DFT results

1. bond-breaking step MoF$_6$* → MoF$_5$* + F* on boron-precovered molybdenum (110), 23.2 B nm⁻², slab area 1.12 × 10⁻¹⁴ cm² per cell: rev-vdW-DF2 (remark: this method missed its lab check on clean surfaces' barriers; only an estimate, as no saddle converged) activation barrier from the adsorbed reactant 0.18 eV
2. dissociation step *RhCl(PF3)2 → *RhCl(PF3) + *PF3 on Al/Rh(111) with 11.4 Al atoms per nm² already on the surface, 1.57 nm² cell: RPBE//rev-vdW-DF2 (remark: the surface itself rearranges; the layer rearranges into a lower form than its reference; an adsorbed state may be short-lived; it may split as it lands; counts from the reactant's rearranged layer; the top may be too high, as its layer is in a higher form than the reactant's; the search may have missed a lower arrangement of the layer) activation barrier from the adsorbed reactant 1.09 eV
3. Al(C$_2$H$_5$)Cl* → AlCl* + C$_2$H$_5$* on Al-terminated Ni$_2$Al$_3$(10$\bar{1}$1): r2SCAN+rVV10//rev-vdW-DF2 (remark: the same calculation in rev-vdW-DF2 missed its lab check; the barrier may be too low, as DFT didn't follow the whole path) activation barrier from the adsorbed reactant 0.35 eV
4. reaction Ni(EtCp)* → Ni(cyclo[C(CHCH3)CHCHCHCH])* + H* on Ni/Si-terminated NiSi(010) (axes b < a < c): r2SCAN+rVV10//rev-vdW-DF2 (remark: the same calculation in rev-vdW-DF2 missed its lab check; the barrier may be too low, as DFT didn't follow the whole path) activation barrier from the adsorbed reactant 0.72 eV
5. HCHO* → HCO* + H* on Ir(111) precovered with 7.8 CO/nm², slab area 1.03 × 10⁻¹⁴ cm² per cell: r2SCAN+rVV10//rev-vdW-DF2 (remark: the same calculation in rev-vdW-DF2 missed its lab check on clean surfaces' barriers; the layer rearranges into a higher form than its reference, and a lower one may exist; the saddle is mainly another motion than the bond's breaking) activation barrier from the adsorbed reactant 0.15 eV, reverse activation barrier from the separately adsorbed products 0.81 eV
6. the reaction HfCp2N* → HfCpN* + (Cp)* on Hf/N-terminated HfN(100): r2SCAN+rVV10//rev-vdW-DF2 (remark: the same calculation in rev-vdW-DF2 missed its lab check; an adsorbate's ring lies on the surface, and has nearly left its metal) activation barrier from the adsorbed reactant 0.33 eV
7. reaction Ir(CH$_2$CCH$_2$)* → Ir* + CH$_2$CCH$_2$* on Si-terminated IrSi(011) (axes b < a < c) precovered with 16.5 Si per nm², slab area 1.57 × 10⁻¹⁴ cm² per cell: RPBE//rev-vdW-DF2 (remark: the surface itself rearranges; the barrier may be too low, as DFT didn't follow the whole path) activation barrier from the adsorbed reactant 0.66 eV, reverse activation barrier from the separately adsorbed products 1.90 eV, energy of the transition state less that on the clean surface, both relative to the gas -1.66 eV
8. reaction Mo((CH3)3CN)2(N(CH3)2)2* → Mo((CH3)3CN)2(CH3NCH2)(N(CH3)2)* + H* on Si-terminated tetragonal MoSi2(112) precovered with 4.8 Cl per nm², slab area 1.65 × 10⁻¹⁴ cm² per cell: r2SCAN+rVV10//rev-vdW-DF2 (remark: the same calculation in rev-vdW-DF2 missed its lab check on clean surfaces' barriers; the surface itself rearranges; the layer rearranges into a higher form than its reference, and a lower one may exist) activation barrier from the adsorbed reactant 1.73 eV
9. reaction Co(tmeda)Cl2* → Co(tmeda)Cl* + Cl* on Co/Si-terminated CoSi(100) precovered with 5.1 CH3 per nm², 1.56 nm² cell, tmeda: tetramethylethylenediamine: rev-vdW-DF2 (remark: this method missed its lab check on clean surfaces' barriers; the barrier may be too high, as the path starts above the reactants' lowest state) activation barrier from the adsorbed reactant 0.91 eV, energy of the transition state relative to the gas-phase reactant -1.03 eV
10. surface reaction CH$_3$CCHCCH$_2$* → CH$_2$CCHCCH$_2$* + H* over η2-CuAl(001) (Al/Cu termination, b < c < a setting): rev-vdW-DF2 (remark: this method missed its lab check) activation barrier from the adsorbed reactant 1.20 eV
11. reaction SiH2SiH2* → 2 SiH2* on Ni-terminated δ-Ni2Si(100) (axes b < a < c) precovered with 2.9 PF3 per nm², slab area 1.05 × 10⁻¹⁴ cm² per cell: RPBE//rev-vdW-DF2 (remark: the layer rearranges into a higher form than its reference, and a lower one may exist; an earlier saddle may be higher) activation barrier from the adsorbed reactant 1.09 eV, reverse activation barrier from the separately adsorbed products 0.88 eV, energy of the transition state less that on the clean surface, both relative to the gas 1.04 eV
12. SiCl$_2$F$_2$_ads → SiClF$_2$_ads + Cl_ads on silicon-terminated Mo$_5$Si$_3$(110): RPBE//rev-vdW-DF2 (remark: the reactant is unbound in this method, so this means little) activation barrier from the adsorbed reactant 0.79 eV
13. the reaction HCHO* → HCO* + H* on Al/Ru-terminated RuAl(110): RPBE//rev-vdW-DF2 activation barrier from the adsorbed reactant 0.03 eV, energy of the transition state relative to the gas-phase reactant -0.87 eV
14. Cu(dmap)2(ads) → Cu(CH$_3$N(CH$_3$)CH$_2$CH(CH$_2$)O)(dmap)(ads) + H(ads) on θ-CuAl$_2$(001) with Al termination and 2.7 CH$_3$CH(CH$_2$)CH$_3$/nm² preadsorbed, 1.83 nm² cell, dmap: 1-dimethylamino-2-propoxide: RPBE//rev-vdW-DF2 (remark: the surface itself rearranges; the layer rearranges into a higher form than its reference, and a lower one may exist; the search may have missed a lower arrangement of the layer) activation barrier from the adsorbed reactant 1.74 eV
15. Al(CH$_3$)$_3$* → Al(CH$_3$)$_2$* + CH$_3$* on Al-terminated NiAl(100): optB88-vdW//rev-vdW-DF2 (remark: the same calculation in rev-vdW-DF2 missed its lab check; it probably has a faster way to split; an earlier saddle may be higher; the top lies below the separated reactants or products) activation barrier from the adsorbed reactant -0.01 eV, energy of the transition state relative to the gas-phase reactant -1.48 eV
16. reaction Ru(CH2CHCHCH2)(PhEt)* → Ru(CH2CHCHCH)(PhEt)* + H* on Ru(10-15) precovered with 1.2 PhEt per nm², 1.69 nm² cell, PhEt: ethylbenzene: optB88-vdW//rev-vdW-DF2 (remark: the same calculation in rev-vdW-DF2 missed its lab check on clean surfaces' barriers; an adsorbate's ring lies on the surface, and has nearly left its metal) activation barrier from the adsorbed reactant 0.52 eV